First-principles data

Calculations on a neutral La vacancy (VLa) (site 1 of 2) in tetragonal La<sub>2</sub>Pd<sub>2</sub>PAsO<sub>2</sub> (P4mm) (32 atoms/cell) with M06-SX yield a density of states within about 0.4 eV of the Fermi energy of 0.210 states/eV per atom.

Calculations on a (100)-oriented surface of tetragonal W<sub>3</sub>Mo (I4/mmm) (11.1 Å thick film) with HSE12s yield a work function φ of 4.8 eV.

With rev-vdW-DF2, we obtain for rhombohedral HfSHBr (R3m) a lowest zone-center optical phonon frequency (negative if imaginary) of 126.5 cm^-1.

Calculations on tetragonal Zr<sub>2</sub>TaRh (P4/mmm) with DFT-PBEsol (remark: without LO-TO splitting) yield a highest Γ-point phonon frequency of 213 cm^-1.

With DFT-r2SCAN, we obtain for monoclinic KV<sub>2</sub>Br<sub>3</sub>Cl<sub>3</sub> (Cm) a mass density of 3.127 g/cm3, a mean nearest-neighbor separation of 2.552 Å, a cell parameter a of 6.480 Å, a cell parameter along the b axis of 11.32 Å, a c lattice constant of 7.050 Å and an interaxial angle β in the conventional cell of 90.24 deg.

Calculations on a (010)-oriented surface of monoclinic CsSnFBr<sub>2</sub> (P2<sub>1</sub>/m) (6.6 Å thick film) with DFT-HSE06 (remark: doubtful: the cells may differ in a second way, such as a distortion that only some of them made, so their differences needn't come from the stated change) yield a computed band-gap energy of 4.2 eV.

With DFT-HSE06, we obtain for substitutional Mo on the Nb site (MoNb) in cubic Nb<sub>3</sub>Rh (Pm-3n) (substitution level 1/24) a density of states within about 0.4 eV of the Fermi energy of 0.584 states/eV per atom.

Calculations on monoclinic La<sub>2</sub>Si<sub>2</sub>O<sub>7</sub> (C2/m) with DFT-r2SCAN yield an average electron effective mass of 0.67 mₑ.

With DFT-PBEsol, we obtain for the neutral Ta self-interstitial (Ta<sub>i</sub>) in rhombohedral Ta<sub>2</sub>AlC (R3m) (28 atoms/cell) a density of states within about 0.4 eV of the Fermi energy of 0.364 states/eV per atom.

With DFT-HSE06, we obtain for a (001)-oriented surface of orthorhombic Zr<sub>2</sub>Pd<sub>2</sub>Au (Cmcm) (7.3 Å thick film) a computed band-gap energy of 0.0 eV.

With DFT-PBEsol, we obtain for orthorhombic Ba<sub>3</sub>CaRu<sub>4</sub>O<sub>12</sub> (Amm2) a computed band-gap energy of 0.0 eV.

With SCAN+rVV10, we obtain for RuRh3 (P4/mmm) (remark: doubtful: it includes the strain energy of another functional's geometry) a formation energy per atom of 0.0 eV per atom.

With DFT-r2SCAN, we obtain for substitutional Pb on the Cr site (PbCr) (next to 2 Br and 4 Te) in a sheet of Cr<sub>2</sub>Te<sub>2</sub>BrI (substitution level 1/12) (remark: doubtful) a work function φ of 5.8 eV.

With PBEsol+D3(BJ), we obtain for substitutional Zn on the Al site (ZnAl) in beta-LiAlH<sub>4</sub> (doped with 10% zinc) a computed max. energy gap near E<sub>F</sub> of 3.044 eV and a computed ε(lowest unoccupied) − ε(highest occupied) of 0.000 eV.

With optPBE-vdW, we obtain for a neutral Ba vacancy (VBa) in orthorhombic BaPtZn<sub>4</sub> (Pmma) (supercell size: 24 atoms, reference: pure elements) (remark: doubtful: it includes the strain energy of another functional's geometry) a formation enthalpy of 2.6 eV.

With DFT-PBEsol, we obtain for a (001)-oriented surface of orthorhombic Gd<sub>2</sub>Te<sub>3</sub> (Pnma) (11.6 Å thick film) a mean nearest-neighbor separation of 2.993 Å, a vertical distance between the film's topmost and bottommost nuclei of 10.77 Å and a smallest interatomic separation of 2.889 Å.

Calculations on substitutional O on the N site (ON) (next to 2 Ge and 2 Si) in orthorhombic SnGe<sub>2</sub>Si<sub>3</sub>N<sub>8</sub> (Imm2) (substitution level 1/16) with DFT-PBEsol yield a ΔE<sub>sub</sub> of -0.8 eV.

Calculations on rhombohedral Al<sub>7</sub>As<sub>6</sub>Sb (R3m) with PBE0-1/3 yield a computed max. energy gap near E<sub>F</sub> of 2.264 eV and a computed ε(lowest unoccupied) − ε(highest occupied) of 2.264 eV.

Calculations on chalcopyrite CdSiAs2 (I-42d) with DFT-HSE06 yield a volume per atom of 24 Å3/atom.

With DFT-PBEsol, we obtain for Sn on a lattice site (SnFe) in hcp Fe (P6<sub>3</sub>/mmc) (substitution level 1/36) (remark: doubtful: it relaxed to a cell whose proportions differ from the given one's by over 8%) a ΔE<sub>sub</sub> of 1.5 eV.

Calculations on a neutral La vacancy (VLa) (next to 6 Se) in trigonal La<sub>3</sub>Se<sub>2</sub>S (P-3m1) (supercell size: 24 atoms, reference: pure elements) with MACE-MPA-0 (machine-learned potential) yield a formation enthalpy of 2.0 eV.

With SevenNet-0 (machine-learned potential), we obtain for a neutral As vacancy (VAs) (site 6 of 7) in monoclinic Ga<sub>4</sub>B<sub>3</sub>As<sub>7</sub> (Cm) (supercell size: 42 atoms, reference: pure elements) a formation enthalpy of 1.4 eV.

With DFT-r2SCAN, we obtain for a (100)-oriented surface of orthorhombic SrAu<sub>2</sub>SnS<sub>4</sub> (I222) (16.2 Å thick film) a γ<sub>surf</sub> of 0.4 J m-2.

With DFT (LDA), we obtain for substitutional Pt on the Pd site (PtPd) in hexagonal BaPd<sub>2</sub>Al<sub>9</sub> (P6/mmm) (substitution level 1/4) (remark: doubtful: it includes the strain energy of another functional's geometry) a ΔE<sub>sub</sub> of -0.6 eV.